Computed values

| Formula | Space group | Case | Functional | Result |
|---|---|---|---|---|
| manganese nitride (Mn₃N) | P6₃22 | - | r2SCAN+rVV10 | density 6.40 g/cm³; energy above competing phases 42 meV/atom; cohesive energy 4.17 eV/atom; states at Fermi level 0.46 per eV per atom |
| (001)-oriented Sr₂TaO₃N surface | Immm | - | band alignment in G0W0 (on r2SCAN's bands) | ionisation energy by G0W0 3.55 eV; electron affinity by G0W0 at the most stable face 1.39 eV |
| MoCu₃Si₈P₁₂ | P1 | - | r2SCAN meta-GGA | density 3.37 g/cm³; energy above competing phases 110 meV/atom; cohesive energy 4.16 eV/atom; states at Fermi level 0.24 per eV per atom |
| tin tungsten oxide (Sn₃WO₆) | C2/c | carriers: electrons | HSE06 hybrid DFT | least vertical distance from the electrons' band to the next, near its edge, in HSE06, up to 5 eV 0.04 eV |